Computed values

HfTi2Ag2NiAl3 (Amm2, No. 38)
functional: MACE-MPA-0 (machine-learned potential)
ΔH_f: -0.28 eV/atom